DFT results

Q: What does RPBE on r²SCAN geometries give for substitutional Sn on the Cu site in amorphous Cu<sub>50</sub>Ta<sub>50</sub> (avg. over sites) (remark: the same calculation in r2SCAN missed its lab check; a learned potential made the glass; only 1 site gave a value; sites were chosen for an easy hop of the host's atom)?
A: The Q − Q<sub>self</sub> for the vacancy hop, with Cu as the self-diffusing atom (barrier difference less binding) is -0.08 eV.